CrB-type manganese monoboride; PET-OMat-S (machine-learned potential) (remark: without LO-TO splitting); maximum zone-center phonon frequency (no LO-TO splitting): 755 cm^-1